DFT results

Q: What does HSE06 + SOC give for n-type carriers in hexagonal barium titanium trisulfide (P63/mmc)?
A: The (PF/τ)_max (300 K, abs(S) ≥ 100 μV/K) is 1.6 ×10¹⁰ W/(m K² s) and the (PF/τ)_max (600 K, abs(S) ≥ 100 μV/K) is 8.2 ×10¹⁰ W/(m K² s).

Task: estimate the r2SCAN + SOC result for p-type transport in HgCdS2 (R3m) (remark: The undoped crystal's own electrons and holes change the coefficient by 10 μV/K or more up to 10¹⁸ per cm³ at 600 K and up to 10¹⁹ at 900 K, and the second set's often at heavier doping and lower temperature too. Those values, of which some even have their sign reversed, hang on the gap, and on giving electrons and holes the same relaxation time. r2SCAN usually makes a gap too narrow. HSE06 gives these bands a gap of 1.11 eV).
Answer: highest power factor normalised by the relaxation time at 300 K 13 ×10¹⁰ W/(m K² s), highest power factor normalised by the relaxation time at 600 K 37 ×10¹⁰ W/(m K² s) and highest power factor normalised by the relaxation time at 900 K 64 ×10¹⁰ W/(m K² s)